First-principles data

Calculations on the aqueous cleavage of the Si-C bond of SiF3-CH2NH2 (a cluster model of a low-k film, as made or after a plasma) by water (3 further explicit waters, in pure water, associative path) with r2SCAN-D4/SMD//B3LYP-D4 (remark: this method missed its lab check) yield a Gibbs energy ΔG of the post-reactive complex relative to the reactants at infinite separation (25 °C) of -168.2 kJ mol⁻¹.

With harmonic transition-state theory on RPBE//rev-vdW-DF2, we obtain for cleavage of Si3H8* into SiH3SiH2SiH2* + H* on a tetragonal WSi2(112) slab terminated by Si and pre-covered by 4.0 N(CH3)2 per nm² (slab cell with a surface area of 1.24 nm²) a log10 of the reverse rate constant in s⁻¹ at 300 °C, per site at unit coverages of 1.3 and a log₁₀ of the reaction probability per gas-surface collision at 300 °C, without blocking by the layer of -19.6.

With r²SCAN, we obtain for H-decorated B_Si near the (001) Si–SiO2 interface (0.6 Å from interface 1 on the Si side) (remark: one site in one model; shallow levels aren't counted) a stable charge q for EV ≤ EF ≤ EC of Si of 0.00 e.

Calculations on an O atom (bonded to 3 Zn; 3.15 Å from the defect) at interstitial H (charge -1; as H on metal; nearest metals Zn at 1.8 Å, In at 2.0 Å, In at 2.1 Å, Zn at 2.9 Å and Zn at 2.9 Å) in amorphous In-Zn oxide (In:Zn = 1:2) with LAK on r2SCAN geometries (remark: such values missed their lab check; a learned potential made the glass; usually not the lowest form at this charge; includes a lasting rearrangement of the glass) yield a ¹⁷O C_Q of 3.71 MHz.

Calculations on the interstitial-substitutional O-P pair (P on the Mo site) in Mo (Im-3m) (supercell with 108 lattice sites) with r²SCAN yield an O–P separation in the most stable configuration found of 1.81 Å.

With r2SCAN + T-matrix, we obtain for Ta on Si's site in diamond cubic Si (Fd-3m) (charge +1, Ta relaxed off the site) (remark: not checked against measurements) a lowest phonon scattering resonance frequency (sharp or broad) from phase-shift analysis of 2.0 THz.

With r2SCAN+rVV10, we obtain for the band of the bend of NH bonded to two Si (mixed with the rock of CH3 bonded to N; 2 modes per cell) at the reacting site after the step N-H* + Hf(NMe2)4 → N-Hf(NMe2)3* + HNMe2 on β-Si3N4(10-10) with 4.5 NH2 and 4.5 NH per nm² (1.3 nm² cell) (remark: not checked against measurements; the product may have lower forms) an IIR per cell (E ⊥ surface) of 2.2 km/mol.

With r2SCAN on r2SCAN+rVV10 geometries, we obtain for γ-InSe (R3m) with Si on 2% of the In sites (3.4×10²⁰ cm⁻³) (bulk layered crystal, periodic array of neutral dopants, site beside 3 Se and 1 In (in its layer's lower half, along z), at the undoped r2SCAN+rVV10 lattice, site symmetry 3m, no spin-orbit coupling) (remark: the same calculation in HSE06 missed its lab check; another form is close in energy, and other methods may prefer it) a calculated doping-induced band gap change between the host-like band edges of -0.024 eV.

Calculations on S_As at the Ga core of the vacancy-type Frank partial in GaAs (F-43m) ((111) stacking fault bounded by a 1/3⟨111⟩ partial running along ⟨110⟩, minimum-energy core found, linear defect density 1 per 16.0 Å) with HSE06 on r2SCAN geometries (remark: not checked against measurements) yield a most stable charge state at the dislocation core with the Fermi level at mid-gap of 1 e and a thermodynamically stable defect charge state in bulk, midgap Fermi level of 1 e.

Calculations on the band of the symmetric C-H stretch of CH3 bonded to C (2 modes per cell) at the reacting site after the step ZnEt* → Zn* + Et* (earlier: ZnEt2 dissociates at its bond to Et) on uncovered (111) face of iridium (1.0 nm² per periodic cell) with GGA-PBEsol (remark: not checked against measurements; the product may have lower forms) yield an IIR per cell (E ⊥ surface) of 0.3 km/mol.

Calculations on outward migration of oxygen at the Ni/Si-terminated (010) surface of NiSi (in the b < a < c setting, O surface density 1.7 atoms/nm², from the most stable site in the top 2.15 Å to the most stable adsorbed site) with r2SCAN+rVV10 + harmonic transition-state theory on rescaled rev-vdW-DF2 geometries and vibrations (remark: not checked against measurements; a whole plane shifted sideways, so it may depend on the slab's size; a lower route may have been missed; rough, as the saddle is mainly a motion of other atoms) yield a rate constant at 200 °C expressed as log₁₀(k/s⁻¹) of 7.0, a rate constant at 300 °C expressed as log₁₀(k/s⁻¹) of 8.1 and a rate constant at 400 °C expressed as log₁₀(k/s⁻¹) of 8.8.

Calculations on gaseous IrCp(NH3) (name: ammine(cyclopentadienyl)iridium) with binary-encounter-Bethe (BEB) theory on G0W0 levels//ωB97X-D3(BJ) (remark: not checked against measurements) yield a total ionization cross section at an incident electron energy of 8 eV of 1.57 Å², a total ionization cross section at an incident electron energy of 10 eV of 3.78 Å², a total ionization cross section at an incident electron energy of 12 eV of 6.03 Å², a total ionization cross section at an incident electron energy of 15 eV of 9.47 Å², a total ionization cross section at an incident electron energy of 20 eV of 14.7 Å² and a total ionization cross section at an incident electron energy of 30 eV of 21.6 Å².

Calculations on the reaction Si-N + HBr → Si-Br + H-N of one molecule with one Si-N bond in amorphous Hf2Si2O5N2 (at one 1.78 Å bond picked for a low transition state, with the attacked Si bonded to 2 O and 2 N, and the leaving N to 1 Si and 3 Hf at angles of 98°, 112° and 136° to the bond) with r2SCAN+rVV10 (remark: this method missed its lab check on reaction energies; a learned potential made the glass; other bonds change too; the search is unsure in glasses with a metal) yield a ΔrG at 25 °C and gas partial pressures of 1 bar each of 0.77 eV, a ΔrG at 400 °C and gas partial pressures of 1 bar each of 1.38 eV and a ΔrG at 900 °C and gas partial pressures of 1 bar each of 2.16 eV.

With DD-PBE0 on HSE06 geometries, we obtain for the complex formed by a C-for-O substitution and a Cl-for-O substitution (CO–ClO) in monoclinic ZrO2 (P21/c) (charge 0, spin 1/2, on the O site with 4 Zr at a mean 2.21 Å and the O site with 3 Zr at a mean 2.09 Å, about C1 symmetry, nucleus: Zr with 6 O at 2.03 to 2.22 Å and 1 Cl at 2.44 Å, 4.71 Å from the atom with the most spin) (remark: this charge is never the stable one; the isotropic part is numerically unsure by about 3 MHz; the isotropic part lacks core polarization) a ⁹¹Zr isotropic hyperfine coupling constant of -13.5 MHz.

With r2SCAN with a full core hole, we obtain for an O atom (neighbours In at 2.17 Å (which has 6 O), In at 2.20 Å (3 O), In at 2.23 Å (6 O), In at 2.34 Å (6 O); 3.5 Å from the defect) at an O vacancy (charge 0; the missing O was bonded to 3 In; nearest metals In at 1.7 Å, In at 1.8 Å, In at 2.8 Å, In at 3.3 Å and In at 3.7 Å) in amorphous indium zinc oxide with an atomic In:Zn ratio of 2:1 (spectral broadening 1 eV, measured ZnO peak used as the energy calibration standard) (remark: such values missed their lab check; a learned potential made the glass) an O K-edge XANES onset energy at σ = 0.25 Mb of 530.98 eV, an O K-edge XAS intensity-weighted average energy (IWAE, 528–548 eV) of 537.95 eV, an O K-edge XAS peak position (1st of 3 peaks) of 533.2 eV, an energy position of oxygen K-edge XANES peak 2 of 3 of 536.6 eV and an O K-edge XAS peak energy E_peak (3rd of 3) of 538.6 eV.

Calculations on an In atom (bonded to 6 O; 3.63 Å from the defect) at an O vacancy holding one H (charge +1; as H on metal; the missing O was bonded to 1 In and 2 Ga; nearest metals Ga at 1.7 Å, Ga at 1.8 Å, In at 2.6 Å, Ga at 3.3 Å and In at 3.7 Å) in amorphous indium gallium oxide with an atomic In:Ga ratio of 1:5 with LAK on r2SCAN geometries (remark: such values missed their lab check, which had only other elements; a learned potential made the glass; the sign means little, as η is near 1) yield a ¹¹⁵In quadrupole coupling C_Q (eQV_zz/h) of -184 MHz.